{"compound": "rhombohedral Mg2RhSr", "space_group": "R3m", "method": "r²SCAN+SOC", "remark": "doubtful: it includes the strain energy of another functional's geometry", "formation energy [eV per atom]": -0.23}
{"compound": "trigonal B5CGa6Nb12", "space_group": "P-31m", "method": "SevenNet-l3i5 (machine-learned potential)", "formation energy [eV per atom]": -0.52}
{"compound": "monoclinic Mo2Ni3Pt4", "space_group": "C2/m", "method": "rVV10", "remark": "doubtful: it includes the strain energy of another functional's geometry", "formation energy [eV per atom]": -0.20}
{"compound": "monoclinic Ag2Au5Pd2", "space_group": "C2/m", "method": "PET-OMAD-S (machine-learned potential)", "formation energy [eV per atom]": -0.08}
{"compound": "monoclinic AlGa2Mg2S6Se2V", "space_group": "Cm", "method": "r2SCAN", "formation energy [eV per atom]": -1.10}
{"compound": "rhombohedral PS2Ti2", "space_group": "R-3m", "system": "sheet, 1 layer", "method": "LDA", "remark": "doubtful: it includes the strain energy of another functional's geometry", "formation energy [eV per atom]": -1.33}
{"compound": "monoclinic AlGaS3", "space_group": "Cc", "method": "PBEsol", "formation energy [eV per atom]": -0.85}
{"compound": "cubic CoFeSnTi", "space_group": "F-43m", "method": "OFR2", "remark": "doubtful: it includes the strain energy of another functional's geometry", "formation energy [eV per atom]": -0.31}
{"compound": "Be3ZnTeS3", "space_group": "R3m", "method": "HSE06", "formation energy [eV per atom]": -0.86}
{"compound": "tetragonal La2Mg2NSb2", "space_group": "I4/mmm", "method": "r²SCAN+SOC", "remark": "doubtful: it includes the strain energy of another functional's geometry", "formation energy [eV per atom]": -1.17}
{"compound": "monoclinic Pt3S5Te", "space_group": "Cm", "method": "TM", "remark": "doubtful: it includes the strain energy of another functional's geometry", "formation energy [eV per atom]": -0.37}
{"compound": "bixbyite In2O3", "space_group": "Ia-3", "experiment": "formation enthalpy = -927.4 kJ/mol (298 K)", "method": "r²SCAN+D3(BJ)", "formation energy [eV per atom]": -1.90}
{"compound": "monoclinic S5TeW3", "space_group": "Cm", "method": "PET-OMat-S+D3(BJ) (machine-learned potential)", "formation energy [eV per atom]": -0.80}
{"compound": "monoclinic C4Nb2Ta2Ti", "space_group": "Cm", "method": "r2SCAN", "formation energy [eV per atom]": -0.80}
{"compound": "rhombohedral C5Ge3PbSn", "space_group": "R3m", "method": "r²SCAN+rVV10", "formation energy [eV per atom]": 0.88}
{"compound": "tetragonal Cd4MgO5", "space_group": "I-4", "method": "r2SCAN", "remark": "doubtful: it includes the strain energy of another functional's geometry", "formation energy [eV per atom]": -1.51}
{"compound": "orthorhombic Mo2S8SnV", "space_group": "Imm2", "method": "MACE-MPA-0 (machine-learned potential)", "remark": "doubtful: it includes the strain energy of another functional's geometry", "formation energy [eV per atom]": -0.57}
{"compound": "orthorhombic Ca3Ge2Sr", "space_group": "Pmc2_1", "method": "r²SCAN+D3(BJ)-ATM", "formation energy [eV per atom]": -0.75}
{"compound": "monoclinic Au4Cs6KP4Rb", "space_group": "Cm", "method": "r2SCAN", "formation energy [eV per atom]": -0.58}
{"compound": "monoclinic K2O5S2", "space_group": "P2_1/m", "experiment": "formation enthalpy = -362.6 kcal/mol (298 K)", "method": "LDA", "remark": "doubtful: it includes the strain energy of another functional's geometry", "formation energy [eV per atom]": -1.81}
{"compound": "orthorhombic Cu3NiRu5", "space_group": "Imm2", "method": "WC", "remark": "doubtful: it includes the strain energy of another functional's geometry", "formation energy [eV per atom]": 0.20}
{"compound": "tetragonal CdSSe2Zn2", "space_group": "I-4m2", "method": "SCAN+rVV10", "remark": "doubtful: it includes the strain energy of another functional's geometry", "formation energy [eV per atom]": -0.77}
{"compound": "Sc5CO5", "space_group": "C2/m", "method": "r2SCAN", "formation energy [eV per atom]": -3.12}
{"compound": "tetragonal MgN2Ta", "space_group": "I4_1/amd", "method": "rev-vdW-DF2", "remark": "doubtful: it includes the strain energy of another functional's geometry", "formation energy [eV per atom]": -1.31}